| Compound | Method | Remark | Result |
|---|---|---|---|
| R-3m Pt<sub>2</sub>Te<sub>3</sub>(0001) on I4/mmm hafnium dihydride (101) | r2SCAN+rVV10 | - | interface separation energy 1.02 J m-2; minimum interfacial distance 2.50 angstrom; Φ(film) − Φ(substrate) 0.916 eV |
| magnesium hydroxide/molybdenum ditelluride bilayer | r2SCAN+rVV10 | - | areal binding energy 14.2 meV/Å²; interface spacing 2.78 angstrom; potential step due to the interface dipole -0.157 eV |
| Pm-3m ScPt(110) on Pm-3m RbHgF3(100), fit 2 | r2SCAN+rVV10 | this method failed a lab check: work of separation | interface separation energy 3.61 J m-2 |
| P-3m1 Sb<sub>2</sub>Te(0001) on P2<sub>1</sub>/m PbTi<sub>3</sub>O<sub>7</sub>(001) | r2SCAN+rVV10 | - | minimum interfacial distance 2.28 angstrom; interface dipole potential step ΔV 0.935 eV |